Compound, Space group, System, Functional, Result, lab value
Fe7Ni5 intermetallic, P4/mmm, (112) surface, r2SCAN, surface energy 2.47 J/m2, -
Rb3BAs2, C2/c, -, "an optimally tuned hybrid (PBE-based, with a spin-orbit correction)", "calculated excess of the least direct gap over the band gap, by the optimally tuned hybrid 0.44 eV", -
YTeBr, Pmmn, -, r2SCAN+rVV10, density 4.74 g/cm³; energy above competing phases 17 meV/atom; cohesive energy 4.64 eV/atom, -
Al2SnO5 (aluminum tin oxide), Cmcm, -, r2SCAN, bulk modulus 187 GPa, -
K2GeSe3, P-1, (110) surface, r2SCAN, surface energy 0.14 J/m2, -
Mn3InC (manganese indium carbide), Pm-3m, -, r2SCAN, density 7.10 g/cm³; energy above competing phases -43 meV/atom; cohesive energy 4.05 eV/atom; states at Fermi level 0.47 per eV per atom, -
ZnMn11O16 (zinc manganese oxide), C222, -, PBEsol+DMFT at 600 K, magnetic ions' share of the states at the poorer edge of that gap 61 %, -
Ni2PtAl3 intermetallic, P4/mmm, -, r2SCAN, volume 12.6 Å³/atom, -
Li2Sn(OH)6, P-31m, -, r2SCAN, volume 8.2 Å³/atom, -
defect chalcopyrite zinc selenogallate, -, -, r2SCAN, net magnetic moment 0.00 μB/atom, -
Y3AlN (yttrium aluminum nitride), Pm-3m, -, r2SCAN, bulk modulus 93 GPa, -
spinel magnesium manganese(III) oxide, I41/amd, -, r2SCAN, net magnetic moment 0.00 μB/atom, "MgMn2O4 (phase not stated): saturation moment per atom 0.029 μB (4.2 K, approximate)"
CrWTe4, P-6m2, -, r2SCAN+rVV10, density 7.81 g/cm³; energy above competing phases 102 meV/atom; cohesive energy 3.84 eV/atom; states at Fermi level 0.16 per eV per atom, -
Ag3NiF6 (silver nickel fluoride), P21/c, (111) surface, r2SCAN, work function 6.30 eV, -
Co2La2O3Te2, I4/mmm, -, r2SCAN, shear modulus 40 GPa; Young's modulus 104 GPa, -
ScNi2 intermetallic, Fd-3m, -, the RPA on the bulk modulus (on r2SCAN's orbitals), bulk modulus by the RPA 158.2 GPa, -